1. ordered Ba0.5Sr0.5AgSb (P-3m1, No. 164), Sn incorporated on the Sb sublattice, 1-in-8 replacement: WC (remark: doubtful: it includes the strain energy of another functional's geometry) substitutional energy 0.93 eV
2. BaTiO3 (C2221), Na substituting for Ba (site 2 of 2), 1 in 6: r2SCAN+D3(BJ)-ATM substitutional energy 5.10 eV
3. ZrPd3Ge2 (Pmc21), Al substituting for Ge (next to 8 Pd and 1 Zr), 1 in 8: HSE06 hybrid DFT substitutional energy -0.69 eV
4. TcSi (P213), Al substituting for Si, 1 in 16: DFT (PBEsol) substitutional energy 0.60 eV
5. Cd6S4SeTe (P1), Zn substituting for Cd (next to 3 S and 1 Se), 1 in 24: HSE06 hybrid DFT substitutional energy -0.08 eV
6. Ba2SbTe5 (I4mm, No. 107), As incorporated on the Sb sublattice, 1-in-4 replacement: r2SCAN meta-GGA (remark: doubtful) substitutional energy 0.37 eV
7. CdHg2S3 (Cc), P substituting for S (site 3 of 3), 1 in 18: WC (remark: doubtful: it includes the strain energy of another functional's geometry) substitutional energy 1.64 eV
8. Ruddlesden-Popper Ba2ZrO4 (I4/mmm), Ca substituting for Ba, 1 in 10: DFT (PBEsol) substitutional energy 0.45 eV
9. 2H β-GaSe, Ni incorporated on the Ga sublattice, 1-in-16 replacement: r2SCAN+D3(BJ) (remark: doubtful: the run may have ended in a false, metastable or unconverged electronic or spin state) substitutional energy 1.88 eV
10. MgY2Ag5 (I4/mmm, No. 139), Gd incorporated on the Y sublattice, 1-in-8 replacement: r2SCAN meta-GGA substitutional energy 0.22 eV
11. thortveitite-type Sc2Ge2O7, Re incorporated on the Ge sublattice, 1-in-6 replacement: rev-vdW-DF2 (remark: doubtful: it includes the strain energy of another functional's geometry) substitutional energy 3.44 eV
12. Ti3Rh2Pt2 (C2/m, No. 12), Zn incorporated on the Pt sublattice, 1-in-8 replacement: DFT (PBEsol) substitutional energy 1.10 eV